{"compound": "monoclinic RbH3O2", "space_group": "Cc, No. 9", "system": "phosphorus at the oxygen position (PO) (3-fold site), substitution level 1/12", "method": "DFT-PBEsol", "net spin magnetisation per cell [Bohr magnetons]": 1, "largest local magnetic moment (spin contribution) [Bohr magnetons]": 0.295}
{"compound": "ZrO2", "space_group": "Pca21", "system": "Re substituting for Zr, 1 in 8", "method": "r2SCAN+rVV10", "net spin magnetisation per cell [Bohr magnetons]": 3}
{"compound": "zircon-type ScVO4", "system": "iron at the vanadium position (Fe_V), x_Fe = 25%", "method": "LDA+U", "net spin magnetisation per cell [Bohr magnetons]": 2.998, "largest local magnetic moment (spin contribution) [Bohr magnetons]": 2.429}
{"compound": "cubic Cs3TeO4F", "space_group": "P-43m, No. 215", "system": "neutral native fluorine interstitial (F_i), periodic cell with 36 atoms", "method": "DFT-r2SCAN", "net spin magnetisation per cell [Bohr magnetons]": 1, "largest local magnetic moment (spin contribution) [Bohr magnetons]": 0.575}
{"compound": "grattarolaite (Fe3PO7)", "system": "fluorine at the oxygen position (FO) (3-fold site), x_F = 7.14%", "method": "DFT-PBEsol", "remark": "not the ground state", "net spin magnetisation per cell [Bohr magnetons]": 29, "largest local magnetic moment (spin contribution) [Bohr magnetons]": 3.668}
{"compound": "MgZn5S5Se", "space_group": "P3m1", "system": "P substituting for Se, 1 in 4", "method": "DFT-HSE06", "remark": "doubtful: the k-mesh, or the interpolation on it, may be too coarse", "net spin magnetisation per cell [Bohr magnetons]": 0.000, "largest local magnetic moment (spin contribution) [Bohr magnetons]": 0.000}
{"compound": "BeHg2Te3", "space_group": "P3m1", "system": "Ag substituting for Hg (site 2 of 4), 6.25% Ag", "method": "WC", "remark": "doubtful", "net spin magnetisation per cell [Bohr magnetons]": 0.449, "largest local magnetic moment (spin contribution) [Bohr magnetons]": 0.030}
{"compound": "wurtz-stannite Ag2CdSiS4", "system": "gallium at the cadmium position (GaCd), substitution level 1/4", "method": "DFT-r2SCAN", "net spin magnetisation per cell [Bohr magnetons]": 0.998, "largest local magnetic moment (spin contribution) [Bohr magnetons]": 0.242}
{"compound": "tetragonal Na5CuO2S", "space_group": "P4/mmm, No. 123", "system": "magnesium at the copper position (MgCu), substitution level 1/4", "method": "vdW-DF2", "net spin magnetisation per cell [Bohr magnetons]": 0.926, "largest local magnetic moment (spin contribution) [Bohr magnetons]": 0.042}
{"compound": "LN-type ZnSnO3", "system": "rhenium at the zinc position (ReZn), substitution level 1/8", "method": "DFT-r2SCAN", "net spin magnetisation per cell [Bohr magnetons]": 3}
{"compound": "zinc-blende AlN", "system": "antimony at the aluminum position (SbAl), substitution level 1/27", "method": "DFT-r2SCAN", "net spin magnetisation per cell [Bohr magnetons]": 0.000, "largest local magnetic moment (spin contribution) [Bohr magnetons]": 0.000}
{"compound": "rhombohedral Na2TlSbI6", "space_group": "R3, No. 146", "system": "lead at the sodium position (PbNa) (site 1 of 2), substitution level 1/8", "method": "DFT-PBEsol", "remark": "doubtful: the moment doesn't fit the electron count, so bands are partly filled on this k-mesh", "net spin magnetisation per cell [Bohr magnetons]": 0.631, "largest local magnetic moment (spin contribution) [Bohr magnetons]": 0.071}
{"compound": "orthorhombic Al5AsSb4", "space_group": "Imm2, No. 44", "system": "neutral antimony vacancy (VSb) (site 1 of 2), periodic cell with 50 atoms", "method": "r2SCAN+D3(BJ)-ATM", "net spin magnetisation per cell [Bohr magnetons]": 1, "largest local magnetic moment (spin contribution) [Bohr magnetons]": 0.164}
{"compound": "monoclinic KGdPdO3", "space_group": "C2/m, No. 12", "system": "neutral oxygen vacancy (VO) (next to 1 Pd), periodic cell with 36 atoms", "method": "DFT-PBEsol", "net spin magnetisation per cell [Bohr magnetons]": 42, "largest local magnetic moment (spin contribution) [Bohr magnetons]": 6.857}
{"compound": "M-YTaO4", "space_group": "C2/c", "system": "Mo substituting for Ta, 12.5% Mo", "method": "DFT-r2SCAN", "net spin magnetisation per cell [Bohr magnetons]": 1, "largest local magnetic moment (spin contribution) [Bohr magnetons]": 0.547}
{"compound": "monoclinic Pb3TiO5", "space_group": "P21, No. 4", "system": "silver at the lead position (AgPb) (site 2 of 3), x_Ag = 16.7%", "method": "DFT (LDA)", "net spin magnetisation per cell [Bohr magnetons]": 1, "largest local magnetic moment (spin contribution) [Bohr magnetons]": 0.362}
{"compound": "HfPtS3Se", "system": "P substituting for Se in a sheet, 25% P", "method": "DFT-r2SCAN", "net spin magnetisation per cell [Bohr magnetons]": 1, "largest local magnetic moment (spin contribution) [Bohr magnetons]": 0.411}
{"compound": "orthorhombic InGa3P2As2", "space_group": "Pmm2, No. 25", "system": "neutral arsenic vacancy (VAs) (next to 4 Ga), periodic cell with 32 atoms", "method": "PBEsol+D3", "remark": "doubtful", "net spin magnetisation per cell [Bohr magnetons]": 0.409, "largest local magnetic moment (spin contribution) [Bohr magnetons]": 0.042}
{"compound": "stibnite Sb2S3", "system": "rhenium at the antimony position (ReSb) (5-fold site), substitution level 1/16", "method": "v2-sregTM", "net spin magnetisation per cell [Bohr magnetons]": 2.025, "largest local magnetic moment (spin contribution) [Bohr magnetons]": 1.353}
{"compound": "TiO2-II", "space_group": "Pbcn, No. 60", "system": "erbium at the titanium position (ErTi), substitution level 1/16", "method": "DFT-PBEsol", "net spin magnetisation per cell [Bohr magnetons]": 4, "largest local magnetic moment (spin contribution) [Bohr magnetons]": 3.094}
{"compound": "orthorhombic NaNbO3", "space_group": "Pmc21, No. 26", "system": "neutral oxygen vacancy (VO) (site 1 of 4), periodic cell with 40 atoms", "method": "MS-PBEl", "remark": "doubtful", "net spin magnetisation per cell [Bohr magnetons]": 0.222, "largest local magnetic moment (spin contribution) [Bohr magnetons]": 0.027}
{"compound": "triclinic MoTlOI4", "space_group": "P1, No. 1", "system": "neutral iodine vacancy (VI) (site 2 of 2), periodic cell with 28 atoms", "method": "r2SCAN+rVV10", "remark": "not the ground state", "net spin magnetisation per cell [Bohr magnetons]": 5, "largest local magnetic moment (spin contribution) [Bohr magnetons]": 0.892}
{"compound": "tetragonal MgBi2O6", "space_group": "P42/mnm, No. 136", "system": "sodium at the bismuth position (NaBi), substitution level 1/8", "method": "DFT-PBEsol", "net spin magnetisation per cell [Bohr magnetons]": 3.983, "largest local magnetic moment (spin contribution) [Bohr magnetons]": 0.669}
{"compound": "UWB4", "space_group": "Cmmm", "system": "neutral O interstitial, 24-atom cell", "method": "DFT-r2SCAN", "remark": "doubtful", "net spin magnetisation per cell [Bohr magnetons]": 6.273}